Simulation summary

L21 GaTaCo<sub>2</sub> / r²SCAN / bulk modulus B<sub>0</sub> 219 GPa
Ag2AuGe2Si3P6 [Cm] / r²SCAN / bulk modulus B<sub>0</sub> 84 GPa
PbTeO4 [P21/c] / r²SCAN / bulk modulus B<sub>0</sub> 73 GPa
Hg2WO4 [C2/c] / r²SCAN+U / bulk modulus B<sub>0</sub> 65 GPa
V<sub>2</sub>PbBaCs<sub>2</sub>O<sub>8</sub> [P2<sub>1</sub>, monoclinic] / r²SCAN / bulk modulus B<sub>0</sub> 20 GPa
Mg<sub>3</sub>TeSe<sub>2</sub> [Cc, monoclinic] / r²SCAN+rVV10 / bulk modulus B<sub>0</sub> 46 GPa
ScGaAlN3 [Cc] / r²SCAN / bulk modulus B<sub>0</sub> 182 GPa
Ga<sub>4</sub>OSe<sub>4</sub> [P-3m1, trigonal] / r²SCAN / bulk modulus B<sub>0</sub> 22 GPa